Computed values

Crystal; Space group; System; Functional; Remark; Result
Fe3Pd5; P4/mmm; (110) surface, 5.7 Å film; PBEsol+DMFT; -; "max. long-lived d moment (PM state) 2.992 Bohr magnetons; maximum short-time (τ = 0) d-shell moment 3.092 Bohr magnetons"
TiTa2AlC2; P63/mmc; -; PBEsol+DMFT; -; "max. long-lived d moment (PM state) 0.072 Bohr magnetons; maximum short-time (τ = 0) d-shell moment 1.521 Bohr magnetons"
D03 Fe₃Al; -; Nb_Fe defect (next to 4 Al and 4 Fe), 1/24 substitution; PBEsol+DMFT; -; "max. long-lived d moment (PM state) 2.224 Bohr magnetons; maximum short-time (τ = 0) d-shell moment 2.547 Bohr magnetons"
TaIrNiZn; I-4m2; Fe substituting for Ir, 1 in 8; PBEsol+DMFT; -; "max. long-lived d moment (PM state) 0.205 Bohr magnetons; maximum short-time (τ = 0) d-shell moment 1.735 Bohr magnetons"
L12 Fe₃Ga; -; Be_Fe defect, with 8.33% beryllium; PBEsol+DMFT; -; "max. long-lived d moment (PM state) 1.698 Bohr magnetons; maximum short-time (τ = 0) d-shell moment 2.280 Bohr magnetons"
monoclinic Pd₃NiSe₈; C2/m; -; PBEsol+DMFT; -; "max. long-lived d moment (PM state) 0.105 Bohr magnetons; maximum short-time (τ = 0) d-shell moment 1.087 Bohr magnetons; QP mass enhancement 1.082"
trigonal Co₂Ga₂Sn(0001) surface; P3̄m1; d_slab = 4.9 Å; PBEsol+DMFT; -; "max. long-lived d moment (PM state) 0.239 Bohr magnetons; maximum short-time (τ = 0) d-shell moment 1.401 Bohr magnetons; QP mass enhancement 1.391"
orthorhombic CrMnSb₂O₈; Cmmm; Heᵢ⁰ defect, 24-atom supercell; PBEsol+DMFT; not the ground state; "max. long-lived d moment (PM state) 3.885 Bohr magnetons; maximum short-time (τ = 0) d-shell moment 3.957 Bohr magnetons"
rhombohedral RhCo₃; R3̄m; Ni_Co defect (site 4 of 4), with 16.7% nickel; PBEsol+DMFT; -; "max. long-lived d moment (PM state) 0.780 Bohr magnetons; maximum short-time (τ = 0) d-shell moment 1.629 Bohr magnetons"
orthorhombic BaCoGa₄; Pmma; V_Ga⁰ defect (7-fold site), 24-atom supercell; PBEsol+DMFT; -; "max. long-lived d moment (PM state) 0.159 Bohr magnetons; maximum short-time (τ = 0) d-shell moment 1.381 Bohr magnetons"
trigonal YH₆Cu₃O₆Cl₃; P3̄m1; Se_Cl defect (14-fold site), 1/6 substitution; PBEsol+DMFT; not the ground state; "max. long-lived d moment (PM state) 0.876 Bohr magnetons; maximum short-time (τ = 0) d-shell moment 0.947 Bohr magnetons"
hexagonal Sc₂Fe₃Si(101̄0) surface; P6₃/mmc; d_slab = 4.2 Å; PBEsol+DMFT; -; "max. long-lived d moment (PM state) 2.320 Bohr magnetons; maximum short-time (τ = 0) d-shell moment 2.557 Bohr magnetons"
orthorhombic AgNi₂GaF₈; Cmmm; V_F⁰ defect (3-fold site), 24-atom supercell; PBEsol+DMFT; -; "max. long-lived d moment (PM state) 1.940 Bohr magnetons; maximum short-time (τ = 0) d-shell moment 1.956 Bohr magnetons"
orthorhombic Pd₃Te₂(100) surface; Cmcm; d_slab = 3.9 Å; PBEsol+DMFT; -; "max. long-lived d moment (PM state) 0.037 Bohr magnetons; maximum short-time (τ = 0) d-shell moment 0.746 Bohr magnetons; QP mass enhancement 1.040"
orthorhombic BaCu₃O₄; Cmmm; Li_Cu defect (site 1 of 2), with 16.7% lithium; PBEsol+DMFT; -; "max. long-lived d moment (PM state) 0.731 Bohr magnetons; maximum short-time (τ = 0) d-shell moment 0.913 Bohr magnetons"
cubic WCrMn₄; F4̄3m; Mn_W⁰ defect, 24-atom supercell; PBEsol+DMFT; -; "max. long-lived d moment (PM state) 1.521 Bohr magnetons; maximum short-time (τ = 0) d-shell moment 2.619 Bohr magnetons"